Computed values

Hf2Zn3Ga (Pmm2, No. 25), Sn substituting for Zn (next to 2 Ga and 1 Zn), substituted fraction x = 1/18 | GGA-PBEsol | density of states within about 0.4 eV of the Fermi level 0.409 states/eV per atom
Fr3LuF6 (I4/m, No. 87), neutral F vacancy defect (4-fold site), pure-element reservoirs, 30-atom supercell | GGA-PBEsol | formation energy 6.10 eV
ordered MoS0.5SeTe0.5 (Pmn2_1, No. 31), neutral Mo vacancy defect (next to 3 S and 3 Se), 24 atoms/cell | optB88-vdW | calculated gap between filled and empty levels 0.020 eV
TaNbW14 (Cmmm), neutral Ta-on-W antisite (site 2 of 6), 32-atom cell, from the pure elements | r²SCAN | formation energy -0.34 eV
ZrNbGe2Sb2 (P4mm, No. 99), neutral antisite Zr on the Ge sublattice, pure-element reservoirs, 24-atom supercell | PET-MAD-S 1.6 (machine-learned potential) | formation energy 1.91 eV
strontium iodide (SrI2) (R-3m, No. 166), ultrathin sheet, 1L nanosheet | LDA | cleavage energy 0.10 J/m²
BaCa2Ti2H14 (I4/mmm, No. 139), neutral H vacancy defect (4-fold site), 38 atoms/cell | DD-PBE0 | calculated widest gap near the Fermi level 1.901 eV | calculated gap between filled and empty levels 1.151 eV | net spin moment of the cell 1 μB | largest spin moment on one atom 0.238 μB
CuZn2AlSe4 (Pm, No. 6) | PET-OMat-S+D3(BJ) (machine-learned potential) | volume 22.1 Å³ per atom
Hf2ZrRhAu2Al3 (Amm2, No. 38), (010)-oriented surface, film thickness 11.6 Å | HSE06 | calculated band gap 0.00 eV
SrPtO3 (R-3, No. 148), (11-20)-oriented surface, film thickness 8.3 Å | r2SCAN+D3(BJ) | surface energy 1.23 J/m²
Mg2Zn8Se8TeS (C2) | HSE06 | mean distance from Te to its 4 nearest neighbours 2.612 Å | mean distance from S to its 4 nearest neighbours 2.380 Å
Y3Pt2Ni (P2_1/m, No. 11) | MACE-MPA-0 (machine-learned potential) | formation energy -0.99 eV per atom